Simulation summary

- KNaTa2O6 in R3: BLYP ΔE_mix vs. R-3 NaTaO3 and R-3 KTaO3 14.67 meV/atom